Computed values

InBaBO3F2 (space group P6_3/m, No. 176)
functional: DFT-r2SCAN
E_f: -2.93 eV/atom

Al2PBi (space group I-42d, No. 122)
functional: MS2
remark: doubtful: it includes the strain energy of another functional's geometry
E_f: -0.30 eV/atom

Rh2ZnGa (space group P4/mmm)
functional: DFT-PBEsol
E_f: -0.62 eV/atom

Mg4HgCdS6 (space group P3m1, No. 156)
functional: PET-OMat-S (machine-learned potential)
E_f: -1.07 eV/atom

Ga2Al3As5 (space group R3m)
functional: DFT-PBEsol
E_f: -0.39 eV/atom

WAg2Ni (space group P4/mmm)
functional: SOGGA
E_f: 0.76 eV/atom

Mg3Ta2NbPt6 (space group Cmmm)
functional: SevenNet-l3i5 (machine-learned potential)
E_f: -0.74 eV/atom

MoIrPt (space group I4mm)
functional: DFT-HSE06
remark: doubtful: it includes the strain energy of another functional's geometry
E_f: -0.30 eV/atom

ordered Cs0.25K0.25Rb0.5BrF (space group Amm2, No. 38)
functional: DFT (LDA)
E_f: -2.08 eV/atom

Hf3Ca2O8 (space group C2/m, No. 12)
functional: DFT-PBEsol
E_f: -3.41 eV/atom

AuRuOsSc3 (space group I4/mmm, No. 139)
functional: r2SCAN+SOC
E_f: -0.72 eV/atom

ordered In0.8Ga0.2P0.6Sb0.4 (space group Imm2, No. 44)
functional: PET-OMat-S (machine-learned potential)
E_f: -0.16 eV/atom

AuSrSi (space group P6_3/mmc, No. 194)
functional: MACE-MPA-0 (machine-learned potential)
E_f: -0.63 eV/atom

NbO2F (niobium dioxyfluoride) (space group Cc, No. 9)
functional: r2SCAN+D3(BJ)
E_f: -3.05 eV/atom

CuY2Te (space group R3m, No. 160)
functional: PET-OMat-S (machine-learned potential)
E_f: -0.72 eV/atom

HgBeZn2S4 (space group R3m)
functional: DFT-r2SCAN
E_f: -0.79 eV/atom